Calculated properties

When a V_O–F complex near the m-HfO2(001)/a-SiO2 interface (at a depth of 0.5 Å in monoclinic HfO2 from interface 2) is calculated with HISS (remark: one site in one model; one charge is only metastable; includes a wider rearrangement of the stack; the same calculation in HSE06 missed its lab check), the height of the -2/-3 charge-state transition level above the valence band maximum of monoclinic HfO2 is 7.03 eV.